Calculated properties

Task: estimate the SCAN+rVV10 result for Sr2AlNbO6 (P4/mmm).
Answer: hole conductivity effective mass (directional harmonic mean) 1.253 m₀

Q: What does r2SCAN give for AsCdP₃Sn₂Zn (P1, triclinic)?
A: The hole conductivity effective mass (directional harmonic mean) is 0.157 m₀.

Q: What does optPBE-vdW give for CaAg2SiS3Se (P1)?
A: The hole conductivity effective mass (directional harmonic mean) is 0.424 m₀.

Task: estimate the LDA (VWN) result for NaIn2I3 (Immm).
Answer: hole conductivity effective mass (directional harmonic mean) 0.470 m₀

Task: estimate the r2SCAN+D3(BJ)-ATM result for AgIn2Ga3S4Se4 (P2).
Answer: hole conductivity effective mass (directional harmonic mean) 0.828 m₀ and E_mix (ref. AgIn₅S₄Se₄ and AgGa₅S₄Se₄, both P4̄2m) 9.877 meV/atom

Task: estimate the PBEsol result for Ag₅F₈Sc (C2/m, monoclinic) (remark: doubtful).
Answer: hole conductivity effective mass (directional harmonic mean) 2.855 m₀

Task: estimate the LDA result for LuO₄Ta (I4̄m2, tetragonal).
Answer: hole conductivity effective mass (directional harmonic mean) 2.533 m₀

Task: estimate the LDA result for GeSi₂Sn₃ (Imm2, orthorhombic).
Answer: hole conductivity effective mass (directional harmonic mean) 0.088 m₀, G_H 42.27 GPa, E_VRH 103.8 GPa, Poisson's ratio (Hill) 0.227, estimated Vickers hardness (empirical correlation) 6.383 GPa and isotropic aggregate V_P 4.829 km/s

Q: What does LDA give for F₈Hg₃Sr (Pm3̄m, cubic) (remark: doubtful)?
A: The hole conductivity effective mass (directional harmonic mean) is 2.268 m₀.

Q: What does LDA+U give for BaO₈P₂Ti (P3̄m1, trigonal) (remark: doubtful)?
A: The hole conductivity effective mass (directional harmonic mean) is 2.248 m₀.

Q: What does optB88-vdW give for Hf₃S₄Se₂ (Cm, monoclinic)?
A: The hole conductivity effective mass (directional harmonic mean) is 0.317 m₀.

Q: What does PBEsol give for Cu₂O₅Sc₂Sr₃Te₂ (I4/mmm, tetragonal)?
A: The hole conductivity effective mass (directional harmonic mean) is 0.568 m₀.

Task: estimate the r2SCAN result for RbScSe₂ (P3̄m1, trigonal).
Answer: hole conductivity effective mass (directional harmonic mean) 0.418 m₀

Task: estimate the PBEsol result for GaMgO₄Y (Imma, orthorhombic) (remark: doubtful).
Answer: hole conductivity effective mass (directional harmonic mean) 1.474 m₀

Task: estimate the mBEEF result for AlAuSSe (P2, monoclinic).
Answer: hole conductivity effective mass (directional harmonic mean) 0.419 m₀

Task: estimate the PBEsol result for Bi5SbO8S (P1).
Answer: hole conductivity effective mass (directional harmonic mean) 1.845 m₀, G_H 21.62 GPa, E_VRH 47.05 GPa, Γ-point frequency of the computational cell's topmost phonon branch 613.3 1/cm, Poisson's ratio (Hill) 0.088 and isotropic aggregate V_P 2.407 km/s